DFT results

| Formula | Space group | Theory | Shear modulus μ [GPa] | Modulus of elasticity [GPa] |
|---|---|---|---|---|
| CuHg8Zn3Se12 | P1 | r²SCAN+rVV10 | 15 | 41 |
| GeSi2S6 | I-42d | r²SCAN+rVV10 | 21 | 51 |